Q: What does DFT-PBE give for InGaAl2O6 (R3) (+4.5% uniaxial strain along [1-100])?
A: The lattice constant c is 13.64 Å, the density is 5.387 g/cm³, the mean distance to the nearest neighbour is 1.925 Å, the shortest distance from O to its first shell of neighbours is 1.869 Å, the longest distance from O to its first shell of neighbours is 2.303 Å and the mean transverse strain is -1.206 %.